{"compound": "orthorhombic HfWSi", "space_group": "Pnma", "method": "r2SCAN", "lattice constant a [Å]": 6.903, "lattice constant b [Å]": 3.504, "lattice constant c [Å]": 8.156}
{"compound": "orthorhombic Ni₃B (trinickel boride)", "space_group": "Cmcm", "method": "PBEsol", "remark": "without LO-TO splitting", "highest zone-center phonon [cm-1]": 607}
{"compound": "triclinic MgHgZn₂Te₂Se₂", "space_group": "P1", "method": "vdW-DF2", "remark": "doubtful: it includes the strain energy of another functional's geometry", "energy of mixing from MgHgZn2Te4 and MgHgZn2Se4 in the I-4 structure [meV/atom]": 8.546}
{"compound": "La6GaSb2", "space_group": "P-62m", "system": "(10-10) surface, 14.7 Å film", "method": "r²SCAN+D3(BJ)-ATM+SOC", "remark": "doubtful: it includes the strain energy of another functional's geometry", "surface energy [J/m2]": 0.91}